DFT results

r2SCAN+rVV10 run on clean α-Al2O3(0001) slab, Cl atom (bonded to B, and to Al of the surface; one of 2 alike) of intact adsorbed BCl3, coverage 0.73 × 10¹⁴ cm⁻² (remark: at best metastable, as a reacted form is lower; a bond of the surface opens) finished: internuclear distance of the chlorine-boron bond = 1.92 angstrom, bond length between adsorbate Cl and surface Al = 2.43 angstrom, z − z(top heavy atom of the adsorbate-free surface) = 2.4 angstrom
r2SCAN+rVV10 run on clean W(110) surface, Cl atom (bonded to B, and to W of the surface; one of 3 alike) of intact adsorbed BCl3, coverage 0.88 × 10¹⁴ cm⁻² (remark: at best metastable, as a reacted form is lower) finished: internuclear distance of the chlorine-boron bond = 1.89 angstrom, bond length between adsorbate Cl and surface W = 2.54 angstrom, z − z(top heavy atom of the adsorbate-free surface) = 2.6 angstrom
r2SCAN+rVV10 run on (2×1)-reconstructed Si(100) surface with one Si–OH and one Si–H per dimer, all Si–OH on the same side of the row, Cl atom (in BCl2; bonded to B; one of 2 alike) of reacted BCl3 (split into BCl2HO (with OH from the slab, with no bond to the surface) and Cl (on Si)), coverage 0.85 × 10¹⁴ cm⁻² (remark: other products may be lower) finished: internuclear distance of the chlorine-boron bond = 1.76 angstrom, z − z(top heavy atom of the adsorbate-free surface) = 2.5 angstrom
r2SCAN+rVV10 run on OH-terminated amorphous SiO2 (4.1 OH nm⁻²), Cl atom (in BCl; bonded to B) of the adsorbed product of the step O-H* + O-BCl2* → (O)2BCl* + HCl (earlier: BCl3 binds at O-H and loses Cl as HCl), coverage 0.69 × 10¹⁴ cm⁻² (remark: one small patch, and a learned potential made the glass; the surface is metastable, as it has a lower form; the product may have lower forms) finished: internuclear distance of the chlorine-boron bond = 1.76 angstrom, z − z(top heavy atom of the adsorbate-free surface) = 1.8 angstrom
r2SCAN+rVV10 run on β-Si3N4 (0001) surface without adsorbates, Cl atom (in BCl2; bonded to B) of reacted BCl3 (split into BCl2 (on N and Si) and Cl (on Si)), coverage 0.67 × 10¹⁴ cm⁻² (remark: the surface is metastable, as it has a lower form; other products may be lower) finished: internuclear distance of the chlorine-boron bond = 1.74 angstrom, z − z(top heavy atom of the adsorbate-free surface) = 2.1 angstrom
r2SCAN+rVV10 run on clean Mo(110) surface, Cl atom (bonded to B, and to Mo of the surface; one of 3 alike) of intact adsorbed BCl3, coverage 0.89 × 10¹⁴ cm⁻² (remark: at best metastable, as a reacted form is lower) finished: internuclear distance of the chlorine-boron bond = 1.88 angstrom, bond length between adsorbate Cl and surface Mo = 2.55 angstrom, z − z(top heavy atom of the adsorbate-free surface) = 2.6 angstrom
r2SCAN+rVV10 run on gaseous boron trichloride (BCl3), Cl atom (bonded to B; one of 3 alike), molecule in isolation finished: internuclear distance of the chlorine-boron bond = 1.74 angstrom
r2SCAN+rVV10 run on clean Ir(111) surface, Cl atom (bonded to B, and to Ir of the surface; one of 2 alike) of intact adsorbed BCl3, coverage 0.98 × 10¹⁴ cm⁻² (remark: at best metastable, as a reacted form is lower) finished: internuclear distance of the chlorine-boron bond = 1.97 angstrom, bond length between adsorbate Cl and surface Ir = 2.42 angstrom, z − z(top heavy atom of the adsorbate-free surface) = 2.4 angstrom